Calculated properties

## bixbyite In2O3 (space group Ia-3), Sn on In's site next to interstitial O, charge -1, on the In site with 6 O at 2.13 to 2.23 Å
DFT (r2SCAN) results
remark: such values missed their lab check
O 1s binding energy shift relative to defect-free bulk in the initial-state approximation (single atom 1.0 Å from the defect centre): -1.51 eV
initial-state ΔBE(O 1s) w.r.t. perfect crystal (one atom at r = 2.1 Å from defect center, 3rd highest value of 3 site types at this r): -0.79 eV
initial-state ΔEB(O 1s) w.r.t. perfect crystal (one atom at r = 2.1 Å from defect center, 2nd highest value of 3 site types at this r): -0.72 eV
O 1s binding energy shift from the defect-free crystal in the initial-state approximation, for one atom 2.1 Å from the defect centre (highest value of 3 site types at this distance): -0.35 eV
O 1s binding energy shift relative to defect-free bulk in the initial-state approximation (single atom 2.6 Å from the defect centre): -0.02 eV
O 1s binding energy shift relative to defect-free bulk in the initial-state approximation (single atom 2.9 Å from the defect centre): -0.10 eV

## monoclinic ZrO2 (space group P21/c), interstitial N, charge +3
DFT (r2SCAN) results
remark: such values missed their lab check
O 1s binding energy shift relative to defect-free bulk in the initial-state approximation (single atom 2.9 Å from the defect centre): 0.49 eV
initial-state O 1s core-level binding-energy shift relative to the perfect crystal (single atom 3.1 Å from the defect center, lower value of the 2 inequivalent sites at that distance): 0.60 eV
O 1s BE shift vs. defect-free bulk in the initial-state approximation (single atom 3.1 Å from the defect centre, higher-valued of 2 environments at this distance): 0.86 eV
O 1s binding energy shift relative to defect-free bulk in the initial-state approximation (single atom 3.2 Å from the defect centre): 0.71 eV
O 1s binding energy shift relative to defect-free bulk in the initial-state approximation (single atom 3.3 Å from the defect centre): 0.85 eV
O 1s binding energy shift relative to defect-free bulk in the initial-state approximation (single atom 4.2 Å from the defect centre): 0.87 eV

## ordered Hf0.5Zr0.5O2 (space group Pc), defect pair of Al incorporated on the Zr sublattice and an O vacancy, polar orthorhombic phase, alternating Hf/Zr (001) layers, charge state -1, O site coordinated by 2 Hf (2.12–2.24 Å) and 2 Zr (2.15–2.26 Å)
DFT (r2SCAN) results
remark: such values missed their lab check
O 1s binding energy shift relative to defect-free bulk in the initial-state approximation (single atom 1.7 Å from the defect centre): -0.56 eV
O 1s binding energy shift relative to defect-free bulk in the initial-state approximation (single atom 1.8 Å from the defect centre): -0.40 eV
O 1s binding energy shift relative to defect-free bulk in the initial-state approximation (single atom 2.0 Å from the defect centre): -0.42 eV
O 1s binding energy shift relative to defect-free bulk in the initial-state approximation (single atom 2.8 Å from the defect centre): -0.26 eV
initial-state O 1s core-level binding-energy shift relative to the perfect crystal (single atom 2.9 Å from the defect center, lower value of the 2 inequivalent sites at that distance): -0.35 eV
O 1s BE shift vs. defect-free bulk in the initial-state approximation (single atom 2.9 Å from the defect centre, higher-valued of 2 environments at this distance): -0.09 eV

## corundum (Al2O3), defect pair of N incorporated on the O sublattice and the H interstitial, charge state 0
DFT (r2SCAN) results
remark: such values missed their lab check
O 1s binding energy shift relative to defect-free bulk in the initial-state approximation (single atom 2.3 Å from the defect centre): 0.10 eV
O 1s binding energy shift relative to defect-free bulk in the initial-state approximation (single atom 2.4 Å from the defect centre): -0.03 eV
initial-state O 1s core-level binding-energy shift relative to the perfect crystal, averaged over 2 atoms 2.5 Å from the defect center: -0.03 eV
initial-state O 1s core-level binding-energy shift relative to the perfect crystal, averaged over 2 atoms 2.6 Å from the defect center: -0.08 eV
initial-state O 1s core-level binding-energy shift relative to the perfect crystal, averaged over 2 atoms 2.9 Å from the defect center: -0.05 eV
O 1s binding energy shift relative to defect-free bulk in the initial-state approximation (single atom 3.8 Å from the defect centre): 0.09 eV

## m-HfO2, Cu incorporated on the Hf sublattice, charge state -3
DFT (r2SCAN) results
remark: such values missed their lab check
oxygen 1s initial-state chemical shift in binding energy, referenced to the perfect lattice and averaged over the 2 atoms in the higher-valued of 2 distinct sets lying 3.1 Å from the centre of the defect: -0.51 eV

## anatase (TiO2), defect pair of Mg incorporated on the Ti sublattice and the H interstitial, charge state -1
DFT (r2SCAN) results
remark: such values missed their lab check
O 1s binding energy shift relative to defect-free bulk in the initial-state approximation (single atom 1.1 Å from the defect centre): 0.32 eV
O 1s binding energy shift relative to defect-free bulk in the initial-state approximation (single atom 2.0 Å from the defect centre): -0.43 eV
initial-state O 1s core-level binding-energy shift relative to the perfect crystal, averaged over 2 atoms 2.2 Å from the defect center: -0.36 eV
initial-state O 1s core-level binding-energy shift relative to the perfect crystal, averaged over 2 atoms 2.9 Å from the defect center: -0.09 eV
O 1s binding energy shift relative to defect-free bulk in the initial-state approximation (single atom 3.0 Å from the defect centre): -0.44 eV
O 1s binding energy shift relative to defect-free bulk in the initial-state approximation (single atom 3.2 Å from the defect centre): -0.05 eV

## bixbyite Y2O3, Sb incorporated on the Y sublattice, -2 charge state, on the yttrium site with 6 oxygen neighbors between 2.25 and 2.33 Å
DFT (r2SCAN) results
remark: such values missed their lab check
initial-state O 1s core-level binding-energy shift relative to the perfect crystal (single atom 2.1 Å from the defect center, lower value of the 2 inequivalent sites at that distance): -0.07 eV
O 1s BE shift vs. defect-free bulk in the initial-state approximation (single atom 2.1 Å from the defect centre, higher-valued of 2 environments at this distance): 0.01 eV
O 1s binding energy shift relative to defect-free bulk in the initial-state approximation (single atom 2.5 Å from the defect centre): -0.97 eV
O 1s binding energy shift relative to defect-free bulk in the initial-state approximation (single atom 2.8 Å from the defect centre): -0.80 eV
O 1s binding energy shift relative to defect-free bulk in the initial-state approximation (single atom 3.1 Å from the defect centre): -1.00 eV
O 1s binding energy shift relative to defect-free bulk in the initial-state approximation (single atom 3.4 Å from the defect centre): -1.26 eV

## β-Ga2O3 (space group C2/m), defect pair of C incorporated on the O sublattice and N incorporated on the O sublattice, +3 charge state, on the oxygen site with 3 gallium neighbors between 1.84 and 1.94 Å
DFT (r2SCAN) results
remark: such values missed their lab check
initial-state O 1s core-level binding-energy shift relative to the perfect crystal (single atom 4.2 Å from the defect center, lower value of the 2 inequivalent sites at that distance): 1.11 eV
O 1s BE shift vs. defect-free bulk in the initial-state approximation (single atom 4.2 Å from the defect centre, higher-valued of 2 environments at this distance): 1.56 eV

## InGaZnO4 (space group P2/m), Ti incorporated on the Ga sublattice, ordered rows of gallium and zinc, defect charge +1
DFT (r2SCAN) results
remark: such values missed their lab check
O 1s binding energy shift relative to defect-free bulk in the initial-state approximation (single atom 1.8 Å from the defect centre): 0.67 eV
initial-state O 1s core-level binding-energy shift relative to the perfect crystal (single atom 1.9 Å from the defect center, lower value of the 2 inequivalent sites at that distance): 0.51 eV
oxygen 1s initial-state chemical shift in binding energy, referenced to the perfect lattice and averaged over the 2 atoms in the higher-valued of 2 distinct sets lying 1.9 Å from the centre of the defect: 0.65 eV
O 1s binding energy shift relative to defect-free bulk in the initial-state approximation (single atom 2.2 Å from the defect centre): 0.64 eV
initial-state O 1s core-level binding-energy shift relative to the perfect crystal, averaged over 2 atoms 3.9 Å from the defect center: 0.49 eV

## alpha-quartz SiO2 (space group P3_221), Ir interstitial, charge state -1
DFT (r2SCAN) results
remark: such values missed their lab check
O 1s binding energy shift relative to defect-free bulk in the initial-state approximation (single atom 3.2 Å from the defect centre): -0.77 eV
initial-state ΔBE(O 1s) w.r.t. perfect crystal (one atom at r = 3.3 Å from defect center, 3rd highest value of 3 site types at this r): -1.42 eV
initial-state ΔEB(O 1s) w.r.t. perfect crystal (one atom at r = 3.3 Å from defect center, 2nd highest value of 3 site types at this r): -1.31 eV
O 1s binding energy shift from the defect-free crystal in the initial-state approximation, for one atom 3.3 Å from the defect centre (highest value of 3 site types at this distance): -0.79 eV
initial-state O 1s core-level binding-energy shift relative to the perfect crystal, averaged over 2 atoms 3.7 Å from the defect center: -1.52 eV

## zircon-type HfSiO4, defect pair of N incorporated on the O sublattice and an O vacancy, charge state -1
DFT (r2SCAN) results
remark: such values missed their lab check
initial-state O 1s core-level binding-energy shift relative to the perfect crystal, averaged over 2 atoms 3.8 Å from the defect center: -0.51 eV
O 1s binding energy shift relative to defect-free bulk in the initial-state approximation (single atom 4.0 Å from the defect centre): -0.40 eV

## ZnO, defect pair of N incorporated on the O sublattice and the Li interstitial, charge state 0
DFT (r2SCAN) results
remark: such values missed their lab check
initial-state O 1s core-level binding-energy shift relative to the perfect crystal, averaged over 2 atoms 2.4 Å from the defect center: 0.06 eV
initial-state O 1s core-level binding-energy shift relative to the perfect crystal, averaged over 2 atoms 2.8 Å from the defect center: -0.01 eV
O 1s binding energy shift relative to defect-free bulk in the initial-state approximation (single atom 3.4 Å from the defect centre): -0.02 eV
O 1s binding energy shift relative to defect-free bulk in the initial-state approximation (single atom 3.5 Å from the defect centre): 0.15 eV
O 1s binding energy shift relative to defect-free bulk in the initial-state approximation (single atom 4.1 Å from the defect centre): -0.14 eV
initial-state O 1s core-level binding-energy shift relative to the perfect crystal, averaged over 2 atoms 4.9 Å from the defect center: 0.14 eV